DFT results

r²SCAN predicts that cubic W3Sr4S7 [Fm-3m] has a density of 5.56 g cm⁻³, an energy above the lowest-energy combination of other phases of 212 meV atom⁻¹ and a cohesive energy Ec of 5.18 eV atom⁻¹.

r²SCAN gives tetragonal Cu5Bi5Pb4SrO10Se5 [P4/n] a density of 8.44 g cm⁻³, an energy above the lowest-energy combination of other phases of 57 meV atom⁻¹ and a cohesive energy Ec of 3.82 eV atom⁻¹.

r²SCAN predicts that rhombohedral Be17Zr2 [R-3m] has a density of 3.12 g cm⁻³, a cohesive energy Ec of 4.25 eV atom⁻¹ and a DOS at the Fermi level of 0.163 per eV per atom. In the lab, it shows a density of 3.081 g/cm³ (X-ray density).

GGA-PBEsol predicts that NaCl-type HfC has a density of 12.94 g cm⁻³, an energy above the lowest-energy combination of other phases of -69 meV atom⁻¹ and a DOS at the Fermi level of 0.14 per eV per atom. In experiments on it, the density is 12.76 g/cm³ (fcc).

r²SCAN gives hexagonal Co3Mn2As [P63/mmc] a density of 7.76 g cm⁻³, a cohesive energy Ec of 4.09 eV atom⁻¹ and a DOS at the Fermi level of 0.50 per eV per atom.

r²SCAN predicts that Sc2FeGe2 [C2/m] has a density of 5.53 g cm⁻³, an energy above the lowest-energy combination of other phases of 38 meV atom⁻¹, a cohesive energy Ec of 4.77 eV atom⁻¹ and a DOS at the Fermi level of 0.39 per eV per atom.

r²SCAN predicts that tetragonal NbSrO3 has a density of 5.79 g cm⁻³, an energy above the lowest-energy combination of other phases of 1 meV atom⁻¹, a cohesive energy Ec of 6.44 eV atom⁻¹ and a DOS at the Fermi level of 0.25 per eV per atom.

r²SCAN predicts that orthorhombic TiZr2N3 [Immm] has a density of 6.68 g cm⁻³, an energy above the lowest-energy combination of other phases of 64 meV atom⁻¹, a cohesive energy Ec of 6.95 eV atom⁻¹ and a DOS at the Fermi level of 0.38 per eV per atom.

r²SCAN gives tetragonal Ni2ScB2C [I4/mmm] a density of 5.42 g cm⁻³, a cohesive energy Ec of 6.07 eV atom⁻¹ and a DOS at the Fermi level of 0.542 per eV per atom.

rev-vdW-DF2 gives orthorhombic GaO [Pbca] a density of 4.85 g cm⁻³ and an energy above the lowest-energy combination of other phases of -33 meV atom⁻¹.

r²SCAN gives monoclinic Mo3VSn3SbO16 [Pm] a density of 4.30 g cm⁻³ and a cohesive energy Ec of 5.23 eV atom⁻¹.

r²SCAN gives orthorhombic Mo3Nb3In2O12 [Pmm2] a density of 5.50 g cm⁻³, an energy above the lowest-energy combination of other phases of 99 meV atom⁻¹, a cohesive energy Ec of 5.90 eV atom⁻¹ and a DOS at the Fermi level of 0.08 per eV per atom.

r2SCAN+rVV10 predicts that GaAl3Te5 [R32] has a density of 4.72 g cm⁻³, an energy above the lowest-energy combination of other phases of 33 meV atom⁻¹ and a cohesive energy Ec of 3.42 eV atom⁻¹.

r²SCAN predicts that orthorhombic GaCr4B4 [Immm] has a density of 6.39 g cm⁻³, an energy above the lowest-energy combination of other phases of 23 meV atom⁻¹, a cohesive energy Ec of 4.97 eV atom⁻¹ and a DOS at the Fermi level of 0.48 per eV per atom.

r2SCAN+U gives triclinic Mo2Cu2SrO8 [P-1] (no spin) a density of 5.01 g cm⁻³.

r2SCAN+rVV10 predicts that tetragonal In4AsSe3 [I4/mmm] has a density of 6.66 g cm⁻³, an energy above the lowest-energy combination of other phases of 80 meV atom⁻¹, a cohesive energy Ec of 3.22 eV atom⁻¹ and a DOS at the Fermi level of 0.33 per eV per atom.